First-principles data

Crystal; Space group; Case; measured; Method; Remark; Result
ThRhAl intermetallic; P-62m; XPS Al 2p3/2 signal; -; hybrid DFT (HSE06); -; BE relative to E_F 72.08 eV
K2CaV2O7; P-1; -; -; hybrid DFT (HSE06); -; "electronic contribution to the dielectric constant 2.90; refractive index 1.70; birefringence δ 0.018; reflectivity below the band gap 0.068; α_el 17.8 Å³ per formula unit"
La3YO6; R-3; electrons; -; HSE06 + SOC; -; "(S²σ/τ)_max at room temperature 2.9 ×10¹⁰ W/(m K² s); (S²σ/τ)_max at T = 600 K 8.1 ×10¹⁰ W/(m K² s); (S²σ/τ)_max at T = 900 K 13 ×10¹⁰ W/(m K² s)"
Ba2F2Se2Zn; P-4m2; -; -; DFT (r2SCAN); signs depend on the cell's orientation; d31 coefficient for second-harmonic generation 3.04 pm/V
Cu3Ga3Se8Si; P-4; -; -; DFT (r2SCAN); -; highest polar LO phonon frequency 423 cm^-1
lanthanum chromium borate (LaCr3(BO3)4); R32; -; -; r²SCAN+U; -; "single-axis rms displacement u_rms (La, 0 K) 0.035 Å; single-axis rms displacement u_rms (Cr, 0 K) 0.036 Å; single-axis rms displacement u_rms (B, 0 K) 0.050 Å; single-axis rms displacement u_rms (O, 0 K) 0.055 Å"
KBiP2S6; P21; electrons; -; r²SCAN + SOC; -; "Seebeck coefficient S at T = 600 K and doping concentration 1e+18 cm⁻³ -701 μV/K; Seebeck coefficient S at T = 600 K and doping concentration 1e+19 cm⁻³ -502 μV/K; Seebeck coefficient S at T = 600 K and doping concentration 1e+20 cm⁻³ -303 μV/K; Seebeck coefficient S at T = 600 K and doping concentration 1e+21 cm⁻³ -98 μV/K"
GaRhF6 (gallium rhodium fluoride); R-3; temp. 300 K; -; DFT (r2SCAN); -; "κ_L along a 15 W/(m·K); phonon thermal conductivity along b 15 W/(m·K); lattice thermal conductivity along the c axis 22 W/(m·K)"
Sr4GaRuO8; Cmmm; at 600 K; -; DFT (r2SCAN); -; "frequency at which the normalised accumulated lattice thermal conductivity reaches 50% 70 cm^-1; frequency at which the normalised accumulated lattice thermal conductivity reaches 90% 318 cm^-1"
NaTbS2 (sodium terbium sulfide); R-3m; temp. 600 K; -; DFT (r2SCAN); -; "κ_L along a 2.4 W/(m·K); phonon thermal conductivity along b 2.4 W/(m·K); lattice thermal conductivity along the c axis 1.0 W/(m·K)"
orthorhombic O3VY; -; -; -; r²SCAN+U; -; "r.m.s. amplitude of vibration of yttrium parallel to the a axis at 298 K 0.061 Å; root-mean-square displacement of yttrium atoms along b at 298 K 0.069 Å; Y c-axis RMS displacement at 298 K 0.067 Å; r.m.s. amplitude of vibration of vanadium parallel to the a axis at 298 K 0.056 Å; root-mean-square displacement of vanadium atoms along b at 298 K 0.056 Å; V c-axis RMS displacement at 298 K 0.058 Å"
F2O3SeZn2; Pnma; -; -; DFT (r2SCAN); -; calculated lowest direct bandgap 4.99 eV
spinel copper thiochromite; -; -; band gap = 0 eV (spinel, metallic, no gap); DFT (r2SCAN); -; calculated band-gap energy 0.0 eV
dysprosium oxysulfide (Dy2O2S); P-3m1; temp. 600 K; -; DFT (r2SCAN); -; "frequency at which the normalised accumulated lattice thermal conductivity for 100 nm crystallites reaches 50% 87 cm^-1; frequency at which the normalised accumulated lattice thermal conductivity for 100 nm crystallites reaches 90% 181 cm^-1"
CdCu2GeS3Se; Cm; -; -; DFT (r2SCAN); signs depend on the cell's orientation; "piezoelectric coefficient d31 1.2 pC/N; piezoelectric coefficient d32 -1.8 pC/N; piezoelectric coefficient d33 1.2 pC/N; piezoelectric coefficient d35 0.1 pC/N"
La4Si2O7S3; I41/amd; at 600 K; -; DFT (r2SCAN); -; "κ_L along a 1.2 W/(m·K); phonon thermal conductivity along b 1.2 W/(m·K); lattice thermal conductivity along the c axis 0.86 W/(m·K)"